First-principles data

crystal  case  functional  remark  E_seg at the most stable site (reference: most stable site in bulk Mo, negative = bound) [eV]
B-decorated Σ17 [001](530) symmetric tilt GB of bcc-Mo  1.15 solute atoms per nm²  RPBE  the same calculation in r2SCAN missed its lab check  -2.95